* alpha-gallium arsenate: DFT-LDA (remark: doubtful: it includes the strain energy of another functional's geometry) formation energy -1.57 eV per atom [measured: formation enthalpy -240.6 kcal/mol, or -1.739 eV/atom (298 K)]
* CdHg2Zn5Se8 (Pm): PET-OMat-S (machine-learned potential) formation energy -0.55 eV per atom
* Pb3HfTi2O9 (Cmmm): GGA-PBE formation energy -2.38 eV per atom
* In2GaN3 (P3m1): DFT-LDA (remark: doubtful: it includes the strain energy of another functional's geometry) formation energy -0.29 eV per atom
* Ba2PbHf3O9 (P4/mmm): DFT-LDA (remark: doubtful: it includes the strain energy of another functional's geometry) formation energy -3.48 eV per atom
* AuNiPdIn (P3m1): GGA-PBEsol formation energy 0.10 eV per atom
* InSbTe3 (R3m): PBE+D3(BJ) formation energy -0.19 eV per atom
* Pt3Cd3SnSb (Pm): PET-OMat-S (machine-learned potential) formation energy -0.27 eV per atom
* Mg3Zn5O8 (P3m1): GGA-PBEsol formation energy -1.95 eV per atom
* CoIrGe2Si2 (R-3m): GGA-PBEsol formation energy -0.35 eV per atom
* SrPbHf2O6 (Amm2): GGA-PBEsol formation energy -3.06 eV per atom
* Ca2AgSn (Amm2): PET-OMAD-S (machine-learned potential) formation energy -0.49 eV per atom
* HfNb2CN2 (C2/m): GGA-PBEsol formation energy -1.29 eV per atom
* Nb3WO8 (Cmmm): r²SCAN formation energy -2.55 eV per atom
* SiGa (F-43m): LDA+SOC (remark: doubtful: it includes the strain energy of another functional's geometry) formation energy 0.31 eV per atom
* LaSb2FeO6 (R3): revPBE (remark: doubtful: it includes the strain energy of another functional's geometry) formation energy -1.52 eV per atom